LaBi5O9 [Cm]; r2SCAN with spin-orbit coupling; overall uniaxial spin fraction at the conduction band minimum in r²SCAN: 77 %; r2SCAN VBM valley splitting: 1 meV